Simulation summary

LAK on r2SCAN geometries predicts that a Ga atom (bonded to 4 O; 2.23 Å from the defect) at interstitial H (charge -1; as H on metal; nearest metals Zn at 1.7 Å, Zn at 1.7 Å, Ga at 2.2 Å, In at 2.8 Å and In at 3.0 Å) in amorphous InGaZnO4 (remark: such values missed their lab check; a learned potential made the glass; usually not the lowest form at this charge) has a C_Q(⁷¹Ga) of -13.1 MHz.